Simulation summary

MACE-MPA-0 (machine-learned potential) gives LiVO2 in I41/amd, tetragonal (+1.2% axial strain in the [110] direction) a volume of 9.6 A^3/atom.
HSE06@PBE predicts that ordered Ga0.75Al0.25P0.75As0.25 in Cm, monoclinic has a computed direct band gap of 2.251 eV.
PET-OMat-S (machine-learned potential) gives RuNiCu3 in I4mm, tetragonal (remark: without LO-TO splitting) a top zone-centre optical mode of 258 1/cm.
DFT-PBE gives ordered Ga0.2Al0.8P in I-4m2, tetragonal ((001) biaxial strain, ε = -0.5%) (remark: without LO-TO splitting) a top zone-centre optical mode of 471 1/cm.
DFT (LDA) predicts that NaLaSn2O6 in Fm-3m (at 2.5 GPa) has an electron band mass of 0.24 m_e.
DFT-PBE gives ordered Ga0.75Al0.125In0.125P in Pm, monoclinic (+1.6% axial strain in the [010] direction) an electron band mass of 0.12 m_e.
rev-vdW-DF2 predicts that ordered W0.5Mo0.5SeTe in P-6m2, hexagonal has a C33 of 49.15 GPa, a C44 of 18.60 GPa and a Voigt-Reuss-Hill Poisson ratio ν_VRH of 0.199.
PBE+U predicts that RbLaCrO4 in Pbcm, orthorhombic has a largest on-site spin moment of 2.080 μB.